rutile GeO₂, vanadium diffusing interstitially, path: the lowest for long-range travel along one line, charge +2 / HSE06 (remark: the supercell may bias an open shell's anisotropy; not checked against measurements) / ΔP_min, lowest principal value of the transition-state elastic dipole tensor less the orientational average of the ground-state one (P > 0 for expansion): -4.1 eV / second-largest eigenvalue of the migration dipole tensor P_sad − ⟨Pgs⟩, ground state averaged over its orientations, positive sign for dilation: 3.8 eV / ΔP_max, largest principal elastic dipole of the transition state after subtracting the orientation-averaged ground-state dipole (positive for dilatation of the crystal): 12.1 eV
adsorbed AlH(CH₃)₂Cl → adsorbed AlH(CH₃)₂ + adsorbed Cl on η2-CuAl(001) with Al/Cu termination, lattice axes labelled so that b < c < a / harmonic transition-state theory on optB88-vdW//rev-vdW-DF2 (remark: the same calculation in rev-vdW-DF2 missed its lab check on barriers) / log10(kf/s⁻¹) at 200 °C: 7.9 / log10(kf/s⁻¹) at 300 °C: 8.5 / log10(kf/s⁻¹) at 400 °C: 8.9 / log10 kb (s⁻¹ per site, unit coverages) at 300 °C: 9.5
rs-Al₀.₇₅Sc₀.₂₅N doped with 4.17 cation% Hf and 4.17 anion% C, σ = 0, single SQS configuration, Al₃₄Sc₁₂Hf₂C₂N₄₆ / PBEsol (remark: the same calculation in r2SCAN+rVV10 missed its lab check) / relative energy (wurtzite phase = 0): 73.4 meV per formula unit
intermediate in the aqueous cleavage of the Si-O bond of Si(CH3)2-O in the ring Si(CH3)2O(SiH2O)3 (a cluster model of a low-k organosilicate) by HF, 3 further explicit waters, etchant at 1 mol/L, associative path; at this point: adduct / ωB97M-V/SMD//B3LYP-D4 / Si(central)–O(leaving) Wiberg index: 0.61 / q_IAO(central Si): 1.67 e / IAO-derived partial atomic charge on the O being displaced: -0.97 e / Wiberg bond index (WBI) for the new Si-F bond: 0.37
hexagonal TaSi₂ (space group P6₂22), carbon at an interstitial site, CH₄/H₂ atmosphere at 1 bar per gas, in the absence of compound formation / RPBE on rescaled r²SCAN geometries (remark: not checked against measurements) / base-10 logarithm of the solid solubility of carbon at 100 °C in atoms per matrix atom: -53.8 / base-10 logarithm of the solid solubility of carbon at 400 °C in atoms per matrix atom: -27.7 / base-10 logarithm of the solid solubility of carbon at 800 °C in atoms per matrix atom: -15.3
splitting of WO₂(OH)-OWO₂OH (WO₃ model cluster) at the W–O bond by H₂O₂ (its O–O bond remaining unbroken) under aqueous conditions, 3 extra explicit H2O, [etchant] = 1 M, incoming ligand coordinates to the metal first / B3LYP-D4/C-PCM (remark: this method missed its lab check; the metal has fewer neighbors than in many solids, so may react far more easily than its film; the metal may hold too few waters; ωB97M-V's barriers on metals are below measured ones; forms with a further bridge, which can be much lower, were left out) / rise in G at 25 °C evaluated between the same two points as the ωB97M-V barrier: 44.4 kJ mol⁻¹
tetragonal (P42/nmc) HfO₂ with La on 12.5% of the cation sites and charge-compensating vacancies on 3.12% of the O sites, the dopants clustered on neighbouring sites, Hf₂₈La₄O₆₂ supercell, zero stress / r2SCAN (remark: the same calculation in r2SCAN+rVV10 missed its lab check; the polar phase is strongly distorted; the tetragonal cell is distorted, and is tetragonal only on average) / energy relative to the polar orthorhombic Pca2_1 phase: -13.7 meV per formula unit
clean (111) surface of nickel, recoil ejection of Ni from the surface, 6.479 eV of kinetic energy imparted along the outward normal to the outermost Ni, bound to the surface by 9 Ni–Ni bonds, 0.62 nm² supercell at 0 K, one MD run / r²SCAN molecular dynamics / rise in potential energy 119.49 fs into the simulation: 5.56 eV / rise in potential energy 159.71 fs into the simulation: 5.79 eV